| Crystal | Symmetry | Case | Method | Remark | Result | measured |
|---|---|---|---|---|---|---|
| CoPtSi2(100) surface | Pmn21, orthorhombic | film thickness 10.3 Å | PBE | - | work function 4.73 eV | - |
| WSeTe | P-3m1 | sheet, 3 layers | HSE06@PBE | doubtful | ionization energy 4.31 eV | - |
| nickelous oxide | R-3m, rhombohedral | neutral Li interstitial (Li_{i}), 28-atom supercell, O-rich conditions | PBE | - | defect formation energy 1.49 eV | - |
| B4 magnesium monoxide | - | - | PBE | - | lattice constant a 3.312 Å; lattice constant c 5.113 Å; density 2.756 g/cm³; mean distance to the nearest neighbour 1.990 Å; mean distance from Mg to its 4 nearest neighbours 1.994 Å | MgO (Fm-3m): density 3.58 g/cm³ (Irtran 5) |